Simulation summary

Crystal & Space group & Case & Method & Remark & Energy of formation [eV/atom] \\
\hline
ordered Mg0.25Cd0.25Zn0.5O & Cm & - & SevenNet-0 (machine-learned potential) & - & -1.63 \\
PtNi2GeSi2 & Pmm2 & - & GGA-PBEsol & - & -0.43 \\
Mg5S3Te2 & I-4m2 & - & r²SCAN & doubtful: it includes the strain energy of another functional's geometry & -1.37 \\
H12CrN4Cl2I & C2/m & - & PET-OMat-S (machine-learned potential) & - & -0.67 \\
TiZr2TaSi4 & Pmm2 & - & LAK & doubtful: it includes the strain energy of another functional's geometry & -0.35 \\
ordered HgSnS1.5Te0.5 & Pmmm & - & GGA-PBEsol & doubtful: it includes the strain energy of another functional's geometry & -0.22 \\
NiIn2 & Fm-3m & - & LDA & - & -0.20 \\
In4Te2SeS & P3m1 & P3m1 order with 12% unlike pairs & PBE+D3(BJ) & - & -0.37 \\
Cs2PbSnF6 & P4/mmm & - & SevenNet-0 (machine-learned potential) & - & -2.48 \\
ordered In4Ge0.5Si0.5O8 & P-1 & - & GGA-PBE & doubtful: it includes the strain energy of another functional's geometry & -1.59 \\
SnSi5 & Amm2 & - & RPBE & doubtful: it includes the strain energy of another functional's geometry & 0.10 \\
KErH2 & P-3m1 & - & r²SCAN & - & -0.29 \\
FeCo2Ni & Pmmm & - & GGA-PBE & doubtful: it includes the strain energy of another functional's geometry & 0.03 \\
Mo2Zr2TiN5 & R-3m & - & rev-vdW-DF2 & doubtful: it includes the strain energy of another functional's geometry & -1.26 \\
PbSnAs2 & R3m & - & PET-OMat-S+D3(BJ) (machine-learned potential) & - & 0.09 \\
Li3Co2NiO6 & C2/m & - & GGA-PBEsol & - & -1.52 \\